TASK gives WO2 (space group Pbcn) a density of states within about 0.4 eV of the Fermi level of 0.187 states/eV per atom. DFT (LDA) gives silicon monotelluride (SiTe) (space group C2) (+0.5% [100] uniaxial strain) (remark: doubtful: the gap is so narrow that the bands may be crossed or inverted) a calculated band gap of 0.1 eV. In experiments on unstrained SiTe (amorphous), the optical gap is 1.24 eV (mobility edge to mobility edge transition, pump-probe reflectivity). PBEsol+DMFT predicts that Ni2Cu5 (space group R-3m) has a calculated band gap of 0.0 eV. DFT (LDA) gives AgCu3Pb2S4Se2 (space group P1) (in the Cu3AgSn2S4Se2 lattice) a density of states within about 0.4 eV of the Fermi level of 0.558 states/eV per atom. PBEsol+SOC gives Ag3Ti2 (space group I4/mmm) (at p = 15 GPa) a magnetic moment of 0.2 μB/atom. DFT-HSE06 gives indium(III) antimonide (InSb) (space group Pmna) (-3% [001] uniaxial strain) (remark: doubtful) an energy relative to the unstrained cell of 6.204 meV/atom. mTASK predicts that AgMgZr (space group P4/nmm) has a density of states within about 0.2 eV of the Fermi level of 0.283 states/eV per atom. r²SCAN-L gives La4Se3Sn (space group I4/mmm) (-0.75% [110] uniaxial strain) a density of states within about 0.2 eV of the Fermi level of 0.459 states/eV per atom. vdW-DF gives caesium dichlorobromide (CsBrCl2) (space group P63/mmc) ((0001) plane strained biaxially by +3%) (remark: doubtful) a hole mass (harmonic mean over directions) of 2.360 m_e. DFT (LDA) gives C2Hf3NbSi2 (space group P-6m2) (remark: doubtful: it includes the strain energy of another functional's geometry) an energy relative to the P3m1 order of -1.857 meV/atom. PET-OMAD-S (machine-learned potential) predicts that Al6Ta (space group C2/m) has a lowest optical phonon at the zone centre (negative if imaginary) of 90.77 cm⁻¹. DFT-PBEsol predicts that BaSrCa2S8 (space group P422) has a calculated smallest direct gap of 1.171 eV.